First-principles data

With DFT-r2SCAN, we obtain for Ga4P2AsSb (space group P3m1) (+2% uniaxial strain along [1-100], other dimensions held) a frequency of the lowest Γ-point optical mode (negative values denote imaginary frequencies) of 44.70 cm⁻¹.
With vdW-DF-cx, we obtain for Ga1 Mg2 Ru1 (space group P6₃/mmc, no. 194) a mean density of states in a window of roughly ±0.2 eV centred on EF of 0.502 states/eV per atom.
Calculations on Al7 As3 P4 (space group R3, no. 146) with DFT-PBEsol yield a mh* (harmonic average over directions) of 0.302 m₀, a VRH shear modulus G of 42.98 GPa, a modulus of elasticity (Hill average) of 109.5 GPa, an elastic stiffness c11 of 146.0 GPa, an elastic stiffness c12 of 52.13 GPa and an elastic stiffness c13 of 43.16 GPa.
With DFT-r2SCAN, we obtain for Al5 Pt2 Rh3 (space group P4/mmm, no. 123) a theoretical density of 10.11 g/cm^3, an average nearest-neighbour interatomic distance of 2.602 Å, an a of 3.073 Å, a lattice constant c of 14.51 Å and an avg. NN distance at the Pt site (8 neighbors) of 2.633 Å.
With DFT-PBEsol, we obtain for Al4 As3 In3 P4 (space group R3m, no. 160) (pressure: 1 GPa) a theoretical smallest direct gap of 0.943 eV.
With DFT-r2SCAN, we obtain for Ba1 Ge2 Y1 Zn2 (space group P3̄m1, no. 164) a ΔHf of -0.66 eV/atom.
Calculations on Al8 Hf1 Sc3 (space group P3m1, no. 156) with DFT-PBEsol yield a theoretical Eg of 0.00 eV.
With DFT-PBEsol, we obtain for Cl6 Cs2 S1 (space group Fm3̄m, no. 225) a mh* (harmonic average over directions) of 2.438 m₀, a VRH shear modulus G of 6.60 GPa, a modulus of elasticity (Hill average) of 16.71 GPa, an elastic stiffness c11 of 18.87 GPa and an elastic stiffness c12 of 8.38 GPa.